Calculated properties

Task: estimate the revTPSS result for La2Ag4AlCdIn2 (P4mm) (remark: doubtful: it includes the strain energy of another functional's geometry).
Answer: formation energy referenced to the P4/mmm phases of LaAg2AlIn and LaAg2CdIn 2.713 meV atom⁻¹